Compound, Space group, System, Theory, Remark, Result
face-centered cubic lithium metal, -, "(110) top surface, current in that plane and perpendicular to [1-10], single crystal with fully diffuse surfaces", r2SCAN + a Boltzmann size-effect model, -, electrical resistivity as a 5 nm thin film at 295 K 18.2 micro-ohm cm; electrical resistivity as a 10 nm thin film at 295 K 13.4 micro-ohm cm; electrical resistivity as a 20 nm thin film at 295 K 10.9 micro-ohm cm
Ta₂O₅ (amorphous), -, "reaction Ta-O + NH3 → Ta-NH2 + H-O of one molecule with one Ta-O bond, at one 2.04 Å bond picked for a low transition state, with the attacked Ta bonded to 6 O, and the leaving O to 2 Ta at an angle of 110° to the bond", transition-state theory on r2SCAN+rVV10, not checked against measurements; a learned potential made the glass; other bonds change too; may be several orders of magnitude too high; the search is unsure in glasses with a metal; the attacked bond doesn't fully break; no tunnelling or back reaction, common logarithm of the rate per bond in s⁻¹ at sorption equilibrium with 1 bar of gas at 25 °C 1.6
a-InGaZnO₄, -, "O atom (of a hydroxyl; neighbours Ga at 1.88 Å (which has 4 O), Zn at 2.10 Å (5 O), Zn at 2.23 Å (5 O); H at 0.973 Å; 0.97 Å from the defect) at interstitial H (charge +1; as a hydroxyl; nearest metals Ga at 2.4 Å, Zn at 2.5 Å, Zn at 2.7 Å, Zn at 2.8 Å and Ga at 2.9 Å), 1 eV broadening, energy scale calibrated to ZnO's measured peak", LAK with a full core hole on r2SCAN geometries, not checked against measurements; a learned potential made the glass; includes a lasting rearrangement of the glass, "O K-edge XANES peak height (absolute cross section, peak 1 of 2) 1.87 Mb; O K-edge XANES peak height (absolute cross section, 2nd of 2 peaks) 0.63 Mb"
clean AlN(11-20), -, "reaction AlCH3(g) → AlCH3* (adsorption of a growth species), 1.07 nm² cell", HSE06-D3(BJ)//r2SCAN+rVV10, not checked against measurements, adsorption energy (negative if bound) -3.19 eV
Ta(NH₃)Cl₂(ads) → TaCl₂(ads) + NH₃(ads) on ε-TaN(101̄1) (N termination), -, -, rev-vdW-DF2, this method puts whole depositions too far uphill, "surface reaction energy ΔE, each adsorbate in its own cell -0.47 eV"
the gas-phase dissociation MoO(NMe2)2 → MoO(NMe2) + NMe2, -, -, PBE0-D3(BJ)//ωB97X-D3(BJ), not checked against measurements, bond cleavage energy at 0 K 3.06 eV
w-indium(III) nitride, -, "phosphorus replacing nitrogen (PN), neutral, 1e20 defects/cm³", HSE06 (partly with r2SCAN force constants) + T-matrix and Boltzmann transport, the same calculation in r2SCAN missed its lab check, average phonon-defect scattering rate at 0.5 THz 0.0086 ns⁻¹; average phonon-defect scattering rate at 1 THz 0.20 ns⁻¹; average phonon-defect scattering rate at 1.5 THz 2.0 ns⁻¹; average phonon-defect scattering rate at 2 THz 20 ns⁻¹; average phonon-defect scattering rate at 3 THz 47 ns⁻¹; average phonon-defect scattering rate at 4 THz 36 ns⁻¹
AlH₃I* → AlH₃* + I* on the Al-terminated Al₃Ta(110) surface, -, -, optB88-vdW//rev-vdW-DF2, the same calculation in rev-vdW-DF2 missed its lab check, activation barrier relative to the adsorbed reactant 0.12 eV
aqueous cleavage of the Si-N bond of Si(OH)3-NH2 (a cluster model of silicon nitride) by acetic acid, -, "3 further explicit waters, etchant at 1 mol/L, associative path", ωB97M-V/SMD//B3LYP-D4, this method missed its lab check, electronic energy change on forming the reactant complex from the isolated reactants -58.5 kJ mol⁻¹; electronic energy of TS1 (Si–O bond formation) relative to the isolated reactants -45.1 kJ mol⁻¹; relative electronic energy of the adduct intermediate (separated reactants set to zero) -93.8 kJ mol⁻¹; electronic energy of the second saddle point (Si-N breaking) relative to the separated-reactant asymptote -52.6 kJ mol⁻¹; electronic energy of the product complex relative to the isolated reactants -81.8 kJ mol⁻¹
perovskite compound LaScO₃, -, "(111) film at 0% biaxial strain, space group Pnma, pseudocubic axes a ≤ b ≤ c", GGA-PBEsol, the same calculation in r2SCAN+rVV10 missed its lab check; functionals give different space groups; r2SCAN+rVV10 missed a lab check of how strain shifts anatase's soft mode, ω_soft (E ∥ a) 131 cm-1; b-axis soft-mode frequency 153 cm-1; frequency of the c-polarised soft phonon 153 cm-1; soft-mode fraction of the ionic dielectric constant along a 0.61; Δε_soft/ε_ion along b 0.29; relative contribution of the soft mode to the lattice dielectric constant along c 0.29
amorphous SiO2 with 4.1 Si-CH3 per nm², -, "C atom (in a molecule with no bond to the surface; bonded to 2 H, C and Si) of intact adsorbed Si(nPr)(OMe)3, coverage 0.69 per nm²", HSE06 ΔSCF on r2SCAN+rVV10 geometries, "not checked against measurements; one small patch, and a learned potential made the glass", "core-level C 1s binding-energy shift (relative to C bonded to 2 H, C and Si in gaseous Si(nPr)(OMe)3) -0.74 eV"
monoclinic HfO2, P21/c, "interstitial Ru, net spin 1 μB at charge +3 and 2 μB at charge +2", HISS, a lower electronic state was found; the spin is unsure; such values missed their lab check, "vertical PL energy, conduction band electron captured by the defect at q = +3 1.93 eV; vertical photoionisation energy for electron release from charge state +2 5.83 eV"
wurtzite AlN with Sc on 41.7% of the cation sites, -, "(0001) film at -1% biaxial strain, one quasi-random Al28Sc20N48 cell", r²SCAN, the same calculation in r2SCAN+rVV10 missed its lab check; functionals disagree widely, thickness coupling coefficient kt² 18.0 %
CrB-type yttrium monosilicide, -, "r2SCAN structure, axes c < a < b", PBEsol + Boltzmann transport with a constant mean free path, the same calculation in r2SCAN missed its lab check; so anisotropic that a polycrystal's value can lie far from the mean, Hall carrier density at 295 K from the absolute value of the average Hall coefficient 9.97 ×10²² cm⁻³; Hall mobility μ_H at 295 K per nanometer of mean free path 0.361 cm2/V·s
reaction CoH(PF3)4(g) + 3 SiH2Cl2(g) → CoSi(s) + 2 SiHCl3(g) + 4 PF3(g) + 5/2 H2(g), -, -, r2SCAN+rVV10//rev-vdW-DF2, "this method missed its lab check, putting depositions too far uphill", "electronic contribution to the reaction energy 1.56 eV; Δ_rG at 200 °C, p_i = 1 bar for every gas -1.75 eV; Δ_rG at 300 °C, p_i = 1 bar for every gas -2.36 eV; Δ_rG at 400 °C, p_i = 1 bar for every gas -2.97 eV"
formation of [Si(C₃H₂O₄)(OH)₃]⁻ and H₂O from [SiO(OH)₃]⁻ and C₃H₄O₄ in aqueous media, -, "ligand, in any protonation state: malonate", ωB97M-V/C-PCM//B3LYP-D4 with no outer waters, "not checked against measurements, and ωB97M-V/SMD's mean absolute error on binding constants is 8.1 log units", decimal logarithm of the equilibrium constant K at 25 °C 8.9